A neutral O monovacancy in perovskite praseodymium scandate was studied in DFT (r2SCAN) (remark: 4f moments left out), where its net moment change per monovacancy (ΔM_vac) equals 0.00 Bohr magnetons.
Within DFT (r2SCAN), the (110) surface of VSiO3 (C2/c) is found to have a surface energy of 1.32 J/m².
Sr₇W₁₆SbO₄₈ (P1, no. 1) was studied in r2SCAN+U (remark: the magnetic order is undecided), where its magnetic moment per atom equals 0.24 Bohr magnetons per atom.
SiSeS (P21/c) (start: r²SCAN) was studied in GW (G₀W₀@r2SCAN), where its theoretical energy gap equals 4.46 eV.
CaNbO4 (P-1) was studied in hybrid DFT (HSE06), where its V/N equals 14.1 A^3/atom.
Ag₁₆Cu₈ReP₇Se₃₂ (P1, no. 1) was studied in DFT (r2SCAN), where its enthalpy of formation equals -0.16 eV/atom.
Ti₃CBi (Cmcm, no. 63) was studied in DFT (r2SCAN), where its enthalpy of formation equals -0.59 eV/atom.
Ca₂SbH (P4/nmm, no. 129) was studied in HSE06 with spin-orbit coupling, where its theoretical energy gap equals 0.91 eV.
ZrVN (P4/nmm, no. 129) (compare: mixture) was studied in BEEF-vdW, where its E_f (BEEF-vdW) equals -1.150 eV/atom, its formation energy uncertainty from the BEEF-vdW ensemble equals 0.158 eV/atom, its uncertainty in the energy above the competing-phase mixture equals 17 meV per atom and its fraction of ensemble samples in which its formation from the competing phases is energetically favourable equals 98 %.
Zr₄MnCu (P4/mcc, no. 124) was studied in DFT (r2SCAN), where its degree of elongation of the equilibrium particle shape equals 1.015 and its Wulff shape flatness equals 1.
Within DFT (r2SCAN), Y2PtSn (P21/m) is found to have a V/N of 25.1 A^3/atom.
Within r2SCAN+rVV10, Re₂Rh (Cmcm, no. 63) is found to have a bulk modulus of 373 GPa.
A (001)-oriented surface of Th₂Cu₇Ga₃ (P2/m, no. 10) was studied in RPBE, where its RPBE E_ad(OH) equals -1.69 eV, its chlorine adsorption energy calculated with the RPBE functional equals -2.22 eV and its Cl adsorption energy minus OH adsorption energy (RPBE) equals -0.537 eV.
The (112) surface of YIrSi3 (I4mm) was studied in DFT (r2SCAN), where its surface energy equals 1.40 J/m².
Sc4CoAs (P4/nbm) was studied in DFT (r2SCAN), where its density equals 4.35 g cm⁻³, its crystal binding energy relative to isolated atoms equals 4.50 eV/atom and its DOS(E_F) equals 0.924 per eV per atom.
CaZn15Ge16O48 (R3) was studied in r2SCANh, where its V/N equals 9.9 A^3/atom.